Calculated properties

Crystal & Symmetry & Case & Theory & Result \\
\hline
CrMoN & P4/nmm, tetragonal & fixed NbCrN cell & r²SCAN & nearest-neighbor distance averaged over all atoms 2.044 angstrom; average of the 5 shortest interatomic distances from the Mo site 2.183 angstrom \\
K$_{2}$SSbScTe$_{3}$ & Pm, monoclinic & uniaxial ε_[001] = +2.4%, ε$_{⊥}$ = 0 & r²SCAN & nearest-neighbor distance averaged over all atoms 2.969 angstrom; shortest center-to-vertex distance in the Sb coordination polyhedron 2.897 angstrom; longest center-to-vertex distance in the Sb coordination polyhedron 3.256 angstrom \\